DFT results

## amorphous InGaZnO₄ generated with a cooling rate of 3 K/ps, Ga atom (with a share of the trapped electrons; neighbours O at 1.93, 2.03, 2.03 and 2.07 Å; nearest metal Ga at 2.60 Å; 1.21 Å from the defect) at an O vacancy holding one H (charge -1; as H on metal; the missing O was bonded to 1 In, 1 Ga and 2 Zn; nearest metals Ga at 1.2 Å, Ga at 1.7 Å, Ga at 2.8 Å, Zn at 3.0 Å and In at 3.3 Å)
DFT-r2SCAN results
remark: such values missed their lab check; a learned potential made the glass; it may ionize in a larger cell; metals trap two of the electrons, and in HSE06 such forms are almost never as stable as charge +1; the sign means little, as η is near 1
quadrupole coupling C_Q of ⁷¹Ga: -12.4 MHz
field-gradient asymmetry η: 0.93